| compound | space group | system | method | remark | result |
|---|---|---|---|---|---|
| gas-phase reaction RhH(CO)4 + HI → RhI(CO)4 + H2 | - | - | ωB97X-D3(BJ) | - | Rh-H distance (reacting bond in the first reactant) 1.58 Å; Rh-H Mayer bond order (reacting bond in the first reactant) 0.78; Hirshfeld charge on the Rh in the first reactant 0.16 e; H-I distance (reacting bond in the second reactant) 1.61 Å; H-I Mayer bond order (reacting bond in the second reactant) 0.99 |
| bare W(110) surface | - | reaction HfCp(NMe2)3 → Hf(C5H5)(NMe2)2* + NMe2* (HfCp(NMe2)3 = (cyclopentadienyl)tris(dimethylamido)hafnium) at a full inhibitor layer of butyl(dimethylamino)dimethylsilane (bound by SiMe2(nBu)(NMe2) → SiC8H20N* + ½ H2; 2.0 per nm²), less one molecule per cell,, surface cell area 1.48 nm², p = 10 Pa | transition-state theory on rev-vdW-DF2//r2SCAN+rVV10 | not checked against measurements; from a constrained structure, not a true saddle; the top may be a constrained point on the way into the layer; with estimated vibrations | log10 of the rate constant of the reaction from the adsorbed state in s⁻¹ (250 °C) 0.7 |
| bulk Al2O3 | R-3c | etch reaction 1/2 Al2O3(s) + 3 HCOOH(g) → Al(HCOO)3(g) + 1.5 H2O(g) | ωB97M-V//r2SCAN+rVV10 | only r2SCAN+rVV10 has a lab check's verdict | overall reaction energy per atom removed 0.79 eV |
| silanol-terminated (101) alpha-cristobalite SiO2 with 4.9 Q³ Si-OH sites per nm² | - | ordered monolayer of the silanetriol C2H8O3Si (O-H* + R-Si(OH)3 → O-Si(OH)2R* + H2O, R = ethyl), molecules packed at 2.45 per nm², 1 to a cell | r2SCAN+rVV10 on rev-vdW-DF2 geometries | this kind of calculation missed its lab check; such changes were mostly too negative; the silanes aren't cross-linked | change in work function on coating (the step in the vacuum level, with no band bending) 0.02 eV |
| amorphous oxide with a metal composition of In:Ga:Zn = 1:1:4 | - | O atom (bonded to 2 In and 2 Zn; 3.92 Å from the defect) at an O vacancy holding one H (charge -1; as H on metal; the missing O was bonded to 1 In, 1 Ga and 2 Zn; nearest metals Zn at 1.6 Å, In at 1.6 Å, Zn at 2.1 Å, Zn at 2.4 Å and Ga at 2.9 Å) | r²SCAN | such values missed their lab check; a learned potential made the glass; it may ionize in a larger cell; metals trap two of the electrons, and in HSE06 such forms are almost never as stable as charge +1 | quadrupole coupling C_Q of ¹⁷O -4.13 MHz; field-gradient asymmetry η 0.79 |
| amorphous In-Ga oxide (In:Ga = 1:1) | - | Ga atom (bonded to 4 O; 3.12 Å from the defect) at an O vacancy holding two H (charge 0; as two H on metals; the missing O was bonded to 2 In and 1 Ga; nearest metals Ga at 1.9 Å, In at 2.1 Å, In at 2.2 Å, Ga at 3.6 Å and In at 3.7 Å) | r²SCAN | such values missed their lab check; a learned potential made the glass | quadrupole coupling C_Q of ⁷¹Ga -5.9 MHz; field-gradient asymmetry η 0.87 |
| gaseous Co(SiCl3)(CO)4 | - | name: tetracarbonyl(trichlorosilyl)cobalt | r2SCAN-D4//ωB97X-D3(BJ) | not checked against measurements; the double hybrid and the other functionals disagree | vertical ionization energy 9.24 eV; adiabatic ionization energy 8.64 eV; vertical electron affinity 0.77 eV; adiabatic electron affinity 1.74 eV; anion vertical detachment energy 2.77 eV |
| wurtzite GaN | P63mc | P on N's site next to interstitial H, charge -1, atom: N with 4 Ga at 1.91 to 1.99 Å, 2.4 Å from the defect | PBEsol ΔSCF on r2SCAN geometries | such values missed their lab check | core-level N 1s binding-energy shift (relative to the perfect crystal) -0.90 eV |
| gaseous SeMe(NCO) | - | name: (isocyanato)(methyl)selenium | ωB97M-V without VV10//ωB97X-D3(BJ) | not checked against measurements | mean static electronic polarizability 9.54 Å³ |
| oxygen interstitial defect in amorphous In-Ga-Zn oxide of metal composition In:Ga:Zn = 5:1:6 | - | charge -1, with O bonded to In at 2.10 Å, In at 2.17 Å | r²SCAN | a learned potential made the glass | Bader charge of that O -0.95 e |
| perovskite BaTiO3:Ge (1 Ge_Ti per 8 f.u.) | - | fully relaxed, space group R3m | HSE06 on r2SCAN+rVV10 geometries | not checked against measurements | theoretical band gap 3.8 eV |
| zinc-blende GaAs | F-43m | Zr migration by the vacancy mechanism, path: the lowest for long-range travel, on Ga's site, paired with a vacancy of Ga, charge -2 | HSE | a rival form or path lies close; the same calculation in r2SCAN missed its lab check | lowest principal value of the saddle's elastic dipole less the ground state's orientation average (positive if it expands the crystal) -0.6 eV; middle principal value of the saddle's elastic dipole less the ground state's orientation average (positive if it expands the crystal) 4.0 eV; highest principal value of the saddle's elastic dipole less the ground state's orientation average (positive if it expands the crystal) 8.1 eV |
| Pt on Rh(110) in pseudomorphic registry | - | - | GGA-PBEsol | the same calculation in r2SCAN+rVV10 missed its lab check on wetting | energy per atom to add monolayer 1 from the unstrained bulk metal (negative if it wets) -0.33 eV; energy per atom to add monolayer 2 from the unstrained bulk metal -0.07 eV; energy per atom to add monolayer 3 from the unstrained bulk metal 0.06 eV; change in surface energy from the first monolayer, against the bulk metal -0.52 J/m²; energy per atom to bury the first monolayer under the substrate's top layer 0.22 eV |
| product complex (PC) for the ligand exchange MoF5(g) + Zn(C2H5)2(g) → Mo(C2H5)F4(g) + Zn(C2H5)F(g) | - | in the doublet electronic state | ωB97X-D3(BJ) | - | Mo-F distance (bond that the reaction breaks) 2.04 Å; Mo-F Mayer bond order (bond that the reaction breaks) 0.53; Zn-C distance (bond that the reaction breaks) 4.04 Å; Zn-C Mayer bond order (bond that the reaction breaks) 0.00; Mo-C distance (bond that the reaction forms) 2.06 Å; Mo-C Mayer bond order (bond that the reaction forms) 1.16 |
| amorphous InGaZnO4 generated with a cooling rate of 270 K/ps | - | O atom (bonded to 2 Ga and 1 Zn; 3.68 Å from the defect) at an O vacancy (charge +2; the missing O was bonded to 2 Ga and 1 Zn; nearest metals Ga at 2.1 Å, Ga at 2.7 Å, Zn at 2.7 Å, Ga at 3.4 Å and Zn at 3.9 Å) | r²SCAN | such values missed their lab check; a learned potential made the glass | quadrupole coupling C_Q of ¹⁷O 4.42 MHz; field-gradient asymmetry η 0.87 |
| bulk solid SnBr4 | - | molecular solid, P21/c, 4 f.u. per primitive cell | rev-vdW-DF2 | this method missed its lab check on differences between like compounds; melting and decomposition are ignored; this functional's sublimation energies depend on the pseudopotentials | log10 of the vapor pressure in Pa (-25 °C) 0.3; log10 of the vapor pressure in Pa (25 °C) 2.5; log10 of the vapor pressure in Pa (75 °C) 4.0; sublimation temperature at a vapor pressure of 1 Torr 289 K |
| CH3CHNCH3 on Ni/Si-terminated NiSi(111) | - | - | rev-vdW-DF2 | this method missed its lab check | adsorption energy (negative if bound) -2.23 eV; formation energy (against CH4(g), NH3(g) and H2(g)) 1.23 eV |
| GaN (P63mc) at a doping level of 2.7×10²¹ cm⁻³ (6.25% substitution of N by Si) | - | neutral dopants on a regular lattice, r2SCAN cell of the dopant-free crystal, SOC off | r²SCAN | not checked against measurements | shift of the conduction band edge on doping (aligned at the host's cores) 0.113 eV; spectral weight kept by the conduction band edge 83 %; share of the conduction band edge on Si 0.9 %; spin splitting of the conduction band edge (minority minus majority) 0.021 eV |
| gaseous Ni(EtCp)F | - | name: (ethylcyclopentadienyl)fluoronickel | PBE0-D3(BJ)//ωB97X-D3(BJ) | the singlet is spin-contaminated, so the true gap is probably about twice this | electronic energy of the singlet relative to the triplet 0.49 eV |
| PH2* → PH* + H* on the (110) surface of RhAl | - | - | non-spin-polarized r2SCAN+rVV10//rev-vdW-DF2 in VASP | the same calculation in rev-vdW-DF2 missed its lab check; these minima needn't be the lowest | forward barrier from the local minimum just before the transition state 0.074 eV; reverse barrier from the local minimum just after the transition state 0.323 eV |
| TiRhSi | Pnma | r2SCAN structure, axes b < a < c | r²SCAN | - | ballistic conductance per area (across the (111) plane) 0.489 ×10¹⁵ S/m² |
| indium arsenide | - | Si interstitial, q = +2 | HSE | - | on-site force constant of Si (in any direction) 5.3 eV/Å² |
| amorphous HfO2 with 6.7 OH per nm² | - | bis(ethylcyclopentadienyl)ruthenium adsorbed on a full inhibitor layer of butanethiol (bound by BuSH + OH* → C4H9S* + H2O; 3.3 per nm²), less one molecule per cell,, 1.19 nm² cell, gas at 10 Pa | transition-state theory on optB88-vdW//r2SCAN+rVV10 | not checked against measurements; one patch of a glass that a learned potential made; with estimated vibrations | log10 of the equilibrium fractional coverage by the intact molecule, ignoring reactions (250 °C) -2.3 |
| bare Ru(0001) surface | - | trimethylaluminium adsorbed on a full inhibitor layer of butanethiol (bound by BuSH → C4H9S* + ½ H2; 5.7 per nm²), slab cell with a surface area of 1.57 nm² | optB88-vdW//r2SCAN+rVV10 | not checked against measurements | molecular adsorption energy (negative if bound) -0.51 eV |
| H loss from CH2CH* to give CH2C* and H* on the Si-terminated (210) facet of TiSi (axis convention b < c < a) | - | - | r2SCAN+rVV10//rev-vdW-DF2 | the same calculation in rev-vdW-DF2 missed its lab check | activation barrier from the adsorbed reactant 0.94 eV |
| Ta_Si defect at a site 4.2 Å beneath the Ru/Si-terminated (110) surface of CsCl-structured RuSi | - | - | BEEF-vdW on rescaled rev-vdW-DF2 geometries | the same calculation in rev-vdW-DF2 missed its lab check on pure metals | substitution energy (Ta taken from solid Ta, Si returned to solid Si) 0.47 eV |
| adlayer of tmm on Al/Ru-terminated RuAl(110) | - | 1.01 nm² cell, tmm: trimethylenemethane | RPBE//rev-vdW-DF2 | not checked against measurements; a forced packing, past saturation | mean formation energy per adsorbate (4.9 per nm², against CH4(g) and H2(g)) 5.89 eV; mean formation energy per adsorbate (5.9 per nm², against CH4(g) and H2(g)) 6.48 eV |
| beta-gallium(III) oxide | C2/m, #12 | Mn replacing Ga, charge +1, spin 3/2, on the Ga site with 6 O at a mean 2.00 Å, about Cs symmetry, nucleus: Ga with 4 O at 1.82 to 1.87 Å, 3.35 Å from the atom with the most spin, mean of 2 alike | DD-PBE0 on HSE06 geometries | the isotropic part lacks core polarization | isotropic ⁶⁹Ga hyperfine coupling a 8.94 MHz; axial ⁶⁹Ga hyperfine coupling b (A∥ = a + 2b) 0.87 MHz |
| gaseous tetrafluorooxotungsten (WOF4) | - | F atom (bonded to W; one of 4 alike), isolated molecule | RPBE ΔSCF on r2SCAN+rVV10 geometries | its lab check passed, but lacked some of these elements | core-level F 1s binding energy (from the vacuum level, calibrated to one measured line) 692.92 eV; core-level F 1s binding-energy shift (relative to F bonded to H in gaseous HF) -1.39 eV |
| amorphous oxide with a metal composition of In:Ga:Zn = 1:4:1 | - | O atom (bonded to 1 Ga and 2 Zn; 2.68 Å from the defect) at interstitial H (charge -1; as H on metal; nearest metals Ga at 1.6 Å, Zn at 2.5 Å, Ga at 2.7 Å, In at 2.9 Å and In at 3.3 Å) | r²SCAN | such values missed their lab check; a learned potential made the glass; usually not the lowest form at this charge | quadrupole coupling C_Q of ¹⁷O 5.48 MHz; field-gradient asymmetry η 0.50 |
| the gas-phase dissociation TeO2Br2 → TeO2Br + Br | - | - | CCSD(T)//ωB97X-D3(BJ) | not checked against measurements | bond dissociation energy at 0 K 1.77 eV |
| the aqueous equilibrium [Mn(H2O)6]²⁺ + HO2⁻ ⇌ [Mn(HO2)(H2O)5]⁺ + H2O | - | ligand, in any protonation state: peroxide | ωB97M-V/SMD//B3LYP-D4 with no outer waters | this method missed its lab check; the method's mean absolute error on like measurements is 8.1 log units | log10 of the binding constant at 25 °C 9.2; standard Gibbs energy of reaction at 25 °C -52.6 kJ/mol |